| formula | symmetry | case | method | remark | initial-state Cd 3d core-level binding energy shift relative to the pristine crystal for an atom 5.7 Å from the defect center [eV] | initial-state E_B(defective) − E_B(pristine) for Te 3d, averaged over 2 atoms 6.0 Å from the defect center [eV] | initial-state E_B(defective) − E_B(pristine) for Te 3d, averaged over 2 atoms 6.1 Å from the defect center [eV] | initial-state E_B(defective) − E_B(pristine) for Te 3d, averaged over 4 atoms 6.2 Å from the defect center [eV] | initial-state Te 3d core-level binding energy shift relative to the pristine crystal for an atom 6.9 Å from the defect center [eV] | initial-state Te 3d core-level binding energy shift relative to the pristine crystal for an atom 7.0 Å from the defect center [eV] |
|---|---|---|---|---|---|---|---|---|---|---|
| zinc-blende CdTe | F-43m | P on Te's site next to a vacancy of Te, charge +1 | r²SCAN | such values missed their lab check, which had only other elements | 0.69 | 0.06 | 0.06 | 0.40 | 0.03 | 0.41 |